DFT results

Ga2AlAs3 in P3m1, #156, neutral lithium interstitial defect, 36-atom host supercell
functional: PBE+D4
calculated largest energy gap near the Fermi level: 0.426 eV
calculated E_LUMO − E_HOMO: 0.000 eV

(001) strontium iodide surface in Pnma, #62, film thickness 8.5 Å
functional: PBE
ionisation energy: 6.34 eV